Calculated properties

We ran B3LYP-D4/C-PCM with no outer waters on the aqueous species Ga(C3H2O4)(H2O)4⁺ (octahedral, singlet, ligand bound by 2 carboxyl O; ligand, in any protonation state: malonate) and found that its shortest Ga–O(carboxyl) bond length is 1.914 angstrom, its longest bond distance between Ga and a carboxyl O of the ligand is 1.920 angstrom, its distance from Ga to the nearest coordinated water oxygen is 2.028 angstrom and its maximum Ga–O(water) bond length is 2.044 angstrom.